Computed values

formula & symmetry & theory & average volume per atom [Å^3/atom] \\
\hline
Zr$_{3}$Ti$_{3}$CoS$_{2}$ & P$\bar{6}$2m & MACE-MPA-0 (machine-learned potential) & 16.2 \\
LiRhZn & Pm & DFT-PBEsol & 12.8 \\